tetragonal copper bismuth oxide in I4/mmm was studied in r²SCAN, where its elastic stiffness constant C11 equals 243 GPa, its elastic stiffness constant C12 equals 157 GPa, its elastic stiffness constant C13 equals 82.7 GPa, its elastic stiffness constant C33 equals 215 GPa, its elastic stiffness constant C44 equals 37.3 GPa and its elastic stiffness constant C66 equals 104 GPa. monoclinic Y2InTe4 in C2/m was studied in r2SCAN+rVV10, where its V/N equals 33.7 Å³ per atom. Within r2SCAN+rVV10 shifted to the HSE06 gap, triclinic C10H8CdClN3O2 in P-1 is found to have a refractive index at 589 nm in a direction 41° from the b axis of 1.60, a refractive index at 589 nm at 30° to the c axis of 1.86 and a RI at 589 nm (vibration direction 46° from a) of 2.05. rhombohedral Li4TbY3S8 in R-3m was studied in r2SCAN shifted to the HSE06 gap (remark: 4f levels left out), where its direct absorption onset at α = 1 μm⁻¹ equals 3.86 eV, its calculated E_onset − Eg equals 0.98 eV, its direct absorption onset at α = 10 μm⁻¹ equals 3.92 eV, its direct-transition absorption coefficient α(589 nm) equals 0.00 per μm and its limiting efficiency of a 0.5-micrometre-thick solar cell based on the direct absorption spectrum equals 0.2 %. orthorhombic Cr3Ni2Rh3 in Immm was studied in r²SCAN, where its modulus of rigidity (G) equals 108 GPa, its Young's modulus equals 273 GPa, its Poisson ratio (ν) equals 0.27, its ρ_calc equals 9.49 g/cm³, its B equals 196 GPa and its universal anisotropy index A^U equals 0.76. Within r²SCAN, tetragonal K2PdCl4F2 in I4/mmm is found to have a mean Bader charge on potassium atoms of 0.89 e, a mean Bader charge on palladium atoms of 1.32 e, a mean Bader charge on chlorine atoms of -0.46 e and a mean Bader charge on fluorine atoms of -0.62 e. Within r²SCAN, Sc4ZrAl2 in R-3m is found to have an occupation n_3d per Sc atom of 1.8, a centre of gravity of the occupied Sc 3d states with respect to the Fermi energy of -1.18 eV, an occupation n_4d per Zr atom of 3.2, a centre of gravity of the occupied Zr 4d states with respect to the Fermi energy of -1.35 eV, an occupation n_3p per Al atom of 2.7 and a centre of gravity of the occupied Al 3p states with respect to the Fermi energy of -1.97 eV. Within r2SCAN shifted to the HSE06 gap, Cu2InRuO6 in P-1 is found to have a n(0) of 2.71, a high-frequency dielectric constant of 7.34, a refractive index at a wavelength of 589 nm of 3.15, a Δn(λ → ∞) of 0.204, a birefringence at 589 nm of 0.363 and a direct absorption onset at α = 1 μm⁻¹ of 2.25 eV. TiFeRuIr in F-43m was studied in r²SCAN, where its magnetic moment on the titanium atom equals 0.06 Bohr magnetons, its magnetic moment on the iron atom equals 3.48 Bohr magnetons, its magnetic moment on the ruthenium atom equals 0.78 Bohr magnetons and its magnetic moment on the iridium atom equals 0.50 Bohr magnetons. hexagonal Ca3RuGa3Ge2 in P-62m was studied in r²SCAN, where its CIELAB lightness L* equals 76, its CIELAB a* equals -3, its CIELAB b* (+ yellow, − blue) equals 1 and its CIELAB chroma C* equals 4. Li4US5 in I4/m was studied in r²SCAN, where its energy separation between the two highest valence bands equals 0.00 eV. triclinic Cu2C3S3 in P-1 was studied in HSE, where its calculated E_gap equals 0.00 eV. Within r2SCAN+rVV10 shifted to the HSE06 gap, tetragonal SrCdBiF in P4/nmm is found to have an ordinary-ray index of refraction at a wavelength of 589 nm of 4.53 and a refractive index n in the crystallographic c direction at λ = 589 nm of 3.60. Within r²SCAN, tetragonal Na2Ca2Ta3O10 in I4/mmm is found to have an elastic stiffness constant C11 of 332 GPa, an elastic stiffness constant C12 of 56.5 GPa, an elastic stiffness constant C13 of 62.9 GPa, an elastic stiffness constant C33 of 195 GPa and an elastic stiffness constant C66 of 50.3 GPa. triclinic C6H15Cl3N3P3 in P-1 was studied in r2SCAN+SOC, where its valence-band spin splitting Δv equals 0.00 meV, its linear-in-k valence-band spin-splitting parameter equals 0.00 eV Å, its spin splitting ΔCB equals 0.00 meV and its spin-splitting coefficient α for conduction electrons equals 0.00 eV Å. Within r²SCAN, tetragonal Zr5TiZn4 in P4/mmm is found to have a Zr–Zn nearest-neighbor distance of 2.88 Å and a Zr–Ti nearest-neighbor distance of 2.97 Å.